formula, system, functional, remark, result
SiCl₃I(ads) → SiCl₃(ads) + I(ads) on Si-terminated PtSi(011) (axes b < a < c), -, harmonic transition-state theory on RPBE//rev-vdW-DF2, -, "log10 of the backward rate constant in s⁻¹ (300 °C, per site at unit coverages) -5.0; log10 of the reaction probability per collision from the gas (300 °C) -11.3"
the reaction Al(CH3)2* + RuCl4* → Al(CH3)2Cl* + RuCl3* on Al-terminated RuAl(100), -, harmonic transition-state theory on rev-vdW-DF2, this method missed its lab check on barriers; a bond is so stretched that an adsorbate may be little more than its pieces, "log10 of the backward rate constant in s⁻¹ (300 °C, per site at unit coverages) 4.4"
surface reaction NCCHO_ads → HCO_ads + CN_ads over Cu(111), -, harmonic transition-state theory on RPBE//rev-vdW-DF2, -, "log10 of the backward rate constant in s⁻¹ (300 °C, per site at unit coverages) 4.2; log10 of the reaction probability per collision from the gas (300 °C) -14.0"
splitting of Ti(NH₃)Cl₃* into TiCl₃* + NH₃* on the mixed nitrogen/titanium-terminated TiN(100) surface, -, harmonic transition-state theory on rev-vdW-DF2, this method missed its lab check on barriers; a lower minimum than the products' lies just after the saddle, "log10 of the backward rate constant in s⁻¹ (300 °C, per site at unit coverages) 9.1"
Ta(CH₃)Br₄* + H* -> TaBr₄* + CH₄* step on the Al-terminated Al₃Ta(110) slab, -, harmonic transition-state theory on r2SCAN+rVV10//rev-vdW-DF2, the same calculation in rev-vdW-DF2 missed its lab check on barriers, "log10 of the backward rate constant in s⁻¹ (300 °C, per site at unit coverages) -6.4"
surface reaction CH₃OH_ads → CH₃_ads + OH_ads on Mo(110) with a F precoverage of 10.7 × 10¹⁴ atoms/cm², in-plane cell area 1.12 nm², harmonic transition-state theory on rev-vdW-DF2, "this method missed its lab check on clean surfaces' barriers; the layer has a lower arrangement that the search missed; counts from the reactant's rearranged layer; the top may be too high, as its layer is in a higher form than the reactant's", "log10 of the backward rate constant in s⁻¹ (300 °C, per site at unit coverages) -8.2"
surface reaction BHN(C(CH₃)(NCH(CH₃)₂))(CH(CH₃)₂)(ads) → iPr-amd(ads) + BH(ads) on Co(0001), "iPr-amd: N,N'-diisopropylacetamidinate", harmonic transition-state theory on r2SCAN+rVV10//rev-vdW-DF2, the same calculation in rev-vdW-DF2 missed its lab check on barriers, "log10 of the backward rate constant in s⁻¹ (300 °C, per site at unit coverages) 9.1"
"transfer of one oxygen atom from HCOOH* to the surface, leaving CHOH*, on Ru(0001) initially covered with 1.3 EtCp groups/nm²", in-plane cell area 1.59 nm², harmonic transition-state theory on optB88-vdW//rev-vdW-DF2, the same calculation in rev-vdW-DF2 missed its lab check on clean surfaces' barriers; an adsorbed state may be short-lived, "log10 of the backward rate constant in s⁻¹ (300 °C, per site at unit coverages) 2.9"